| formula | case | functional | remark | 13th highest guest harmonic frequency in the frozen-host approximation [cm^-1] | 14th highest guest harmonic frequency in the frozen-host approximation [cm^-1] |
|---|---|---|---|---|---|
| amorphous SiO2 of ordinary density, built by bond switching | one CH4 molecule, at one cell's lowest site, centred 3.25 Å from the nearest atom of the undisturbed glass, closest contact H to O 2.41 Å, at rest | r2SCAN+rVV10 | the glass is a bond-switching model | 120 | 80 |